1. Ba2AuBi (space group No. 225): r2SCAN+rVV10 √⟨u²⟩ per Cartesian component for Ba at 298 K 0.127 Å, √⟨u²⟩ per Cartesian component for Au at 298 K 0.195 Å, √⟨u²⟩ per Cartesian component for Bi at 298 K 0.118 Å
2. Rb2CoCl4 (space group Pnma): r2SCAN+U+rVV10 (remark: without LO-TO splitting) top zone-centre optical mode 337 cm⁻¹
3. orthorhombic perovskite potassium calcium fluoride, p-type transport: r2SCAN+SOC (remark: The holes are so heavy that they may hop rather than move in bands, which the calculation assumes) S at carrier concentration 1e+18 cm⁻³ and T = 300 K 876 μV K⁻¹, S at carrier concentration 1e+19 cm⁻³ and T = 300 K 677 μV K⁻¹, S at carrier concentration 1e+20 cm⁻³ and T = 300 K 479 μV K⁻¹, S at carrier concentration 1e+21 cm⁻³ and T = 300 K 281 μV K⁻¹
4. Mg2Ga2Se5 (space group No. 164): r2SCAN+SOC (remark: The undoped crystal's own electrons and holes change the coefficient by 10 μV/K or more up to 10¹⁸ per cm³ at 900 K, and the second set's often at heavier doping and lower temperature too. Those values hang on the gap, and on giving electrons and holes the same relaxation time. r2SCAN usually makes a gap too narrow. HSE06 gives these bands a gap of 1.24 eV) undoped a-axis Seebeck coefficient at 600 K -541 μV K⁻¹, undoped a-axis Seebeck coefficient at 900 K -384 μV K⁻¹, S_c (undoped, 600 K) -754 μV K⁻¹, S_c (undoped, 900 K) -508 μV K⁻¹